Simulation summary

MgV2Se4 in C2/m
functional: HSE06+D3
average volume per atom: 19.4 Å³ per atom